Calculated properties

At the r2SCAN+rVV10 level, rubidium gold chloride (Rb4AuCl3) in #123 shows a net magnetization of 0.00 Bohr magnetons per atom.
At the r2SCAN+rVV10 level, PtZrSe4 in P-3m1 shows a net magnetization of 0.00 Bohr magnetons per atom.
At the r2SCAN+rVV10 level, lead cadmium telluride (Pb4CdTe5) in #166 shows a net magnetization of 0.00 Bohr magnetons per atom.
According to DFT (r2SCAN), intermetallic Mg3AuCd3Ga2 in #189 has a net magnetization of 0.00 Bohr magnetons per atom.
According to DFT (r2SCAN), intermetallic SrGa6 in #123 has a net magnetization of 0.00 Bohr magnetons per atom.
At the DFT (r2SCAN) level, Ti5CuAlC3 in R3m shows a net magnetization of 0.07 Bohr magnetons per atom.
At the DFT (r2SCAN) level, intermetallic FeRuAl2 in #139 shows a net magnetization of 0.00 Bohr magnetons per atom.
Measurements on ZnO (P63mc) find a saturation moment per atom of 0.0045 μB (298 K, defect-induced, 480 nm sputtered oxygen-tuned film; thicker films diamagnetic, SQUID magnetometry). According to DFT (r2SCAN), SOD-zinc oxide has a net magnetization of 0.00 Bohr magnetons per atom.
At the DFT (r2SCAN) level, zinc tetracyanoplatinate (ZnPt(CN)4) in #49 shows a net magnetization of 0.00 Bohr magnetons per atom.
According to DFT (r2SCAN), TlBa2TaO6 in R-3 has a net magnetization of 0.00 Bohr magnetons per atom.
According to r2SCAN+rVV10, silver niobium selenide (Ag3NbSe4) in #217 has a net magnetization of 0.00 Bohr magnetons per atom.
At the DFT (r2SCAN) level, intermetallic NiPdCu2 in #225 (remark: the magnetic order is undecided) shows a net magnetization of 0.00 Bohr magnetons per atom.
At the DFT (r2SCAN) level, Th3Ge3BH2 in #189 shows a net magnetization of 0.00 Bohr magnetons per atom.
At the DFT (r2SCAN) level, PdH in Pm-3m shows a net magnetization of 0.00 Bohr magnetons per atom.
According to DFT (r2SCAN), CsTaF6 in R-3 has a net magnetization of 0.00 Bohr magnetons per atom.
According to DFT (r2SCAN), intermetallic MgHgIn in #62 has a net magnetization of 0.00 Bohr magnetons per atom.
At the r2SCAN+rVV10 level, NbBa3As3O in #62 shows a net magnetization of 0.00 Bohr magnetons per atom.
At the r2SCAN+rVV10 level, rubidium scandium sulfide (RbScS2) in #166 shows a net magnetization of 0.00 Bohr magnetons per atom.
At the DFT (PBEsol) level, potassium diiodoaurate (KAuI2) in #127 shows a net magnetization of 0.00 Bohr magnetons per atom.
At the DFT (r2SCAN) level, titanium niobium sulfide (TiNbS4) in #10 shows a net magnetization of 0.00 Bohr magnetons per atom.
According to DFT (r2SCAN), titanium carbide (Ti7C) in #160 has a net magnetization of 0.00 Bohr magnetons per atom.
At the DFT (r2SCAN) level, intermetallic YMg2Tl in #123 shows a net magnetization of 0.00 Bohr magnetons per atom.
At the DFT (r2SCAN) level, dysprosium copper arsenide (Dy2CuAs2) in #194 (remark: 4f moments left out) shows a net magnetization of 0.00 Bohr magnetons per atom.
According to optB86b-vdW, sodium tin phosphide (NaSnP) in #186 has a net magnetization of 0.00 Bohr magnetons per atom.
At the DFT (r2SCAN) level, strontium lutetium telluride (SrLuTe2) in #166 shows a net magnetization of 0.00 Bohr magnetons per atom.
At the r2SCAN+rVV10 level, zirconium triselenide (ZrSe3) in #11 shows a net magnetization of 0.00 Bohr magnetons per atom.
According to DFT (r2SCAN), Pb3CaCl4F4 in #99 has a net magnetization of 0.00 Bohr magnetons per atom.
According to DFT (r2SCAN), molybdenum dioxide (MoO2) in #141 has a net magnetization of 0.00 Bohr magnetons per atom.
According to DFT (r2SCAN), La4PtO5 in P-3m1 has a net magnetization of 0.00 Bohr magnetons per atom.
According to r2SCAN+rVV10, lithium lanthanum titanium oxide (LiLaTi2O6) in #146 has a net magnetization of 0.00 Bohr magnetons per atom.
According to r2SCAN+rVV10, lead thorium oxide (Pb2ThO4) in #139 has a net magnetization of 0.00 Bohr magnetons per atom.
According to r2SCAN+rVV10, potassium telluride (KTe3) in #12 has a net magnetization of 0.00 Bohr magnetons per atom.